CdGa4Bi4Te (R3m) was studied in PET-OMat-S+D3(BJ) (machine-learned potential), where its lowest q = 0 optical phonon frequency ν_opt (minus sign if imaginary) equals 19.00 cm⁻¹. Within hybrid DFT (HSE06), TiCu2Ge (P4/mmm) is found to have a lowest q = 0 optical phonon frequency ν_opt (minus sign if imaginary) of 101.5 cm⁻¹. SrNiGe3 (I4mm) was studied in PET-OMat-S (machine-learned potential), where its lowest q = 0 optical phonon frequency ν_opt (minus sign if imaginary) equals 98.28 cm⁻¹. FrGaO2 (I-42d) (-1.2% biaxial strain in the (001) plane) was studied in DFT (r2SCAN), where its lowest q = 0 optical phonon frequency ν_opt (minus sign if imaginary) equals 41.77 cm⁻¹, its ⟨ε∞⟩ equals 3.523, its long-wavelength refractive index n∞ averaged over polarisation directions equals 1.877 and its Δn (ne − no) equals -0.006. Within hybrid DFT (HSE06), D03-ordered Fe3Al (+2% biaxial strain in the (001) plane) (remark: doubtful: the run may have ended in a false, metastable or unconverged electronic or spin state) is found to have a lowest q = 0 optical phonon frequency ν_opt (minus sign if imaginary) of 173.9 cm⁻¹. Sb4Al4P3As5 (Cm) was studied in MACE-MPA-0 (machine-learned potential), where its lowest q = 0 optical phonon frequency ν_opt (minus sign if imaginary) equals 14.34 cm⁻¹. Y6WO12 (R-3) (+2.4% uniaxial strain along [0001]) was studied in DFT (PBEsol), where its lowest q = 0 optical phonon frequency ν_opt (minus sign if imaginary) equals 110.1 cm⁻¹. Within hybrid DFT (HSE06), Hf2NbV5S12 (P1) (+3.6% biaxial strain in the (001) plane, other dimensions held) is found to have a lowest q = 0 optical phonon frequency ν_opt (minus sign if imaginary) of 62.17 cm⁻¹. Within DFT (r2SCAN), AgBC4N4 (P-43m) (+0.75% uniaxial strain along [111]) is found to have a lowest q = 0 optical phonon frequency ν_opt (minus sign if imaginary) of 39.68 cm⁻¹, a ⟨ε∞⟩ of 2.434, a long-wavelength refractive index n∞ averaged over polarisation directions of 1.560 and a Δn (ne − no) of 0.006. In3IrAu2 (P4/mmm) was studied in DFT (PBEsol), where its lowest q = 0 optical phonon frequency ν_opt (minus sign if imaginary) equals 21.24 cm⁻¹. Ba2HfTiRh2As4 (C222) (on the lattice of Ba2HfTiRh2P4) was studied in DFT (PBEsol), where its lowest q = 0 optical phonon frequency ν_opt (minus sign if imaginary) equals 74.05 cm⁻¹. BaCaAu2Sb2 (P-3m1) was studied in hybrid DFT (HSE06), where its lowest q = 0 optical phonon frequency ν_opt (minus sign if imaginary) equals 38.18 cm⁻¹.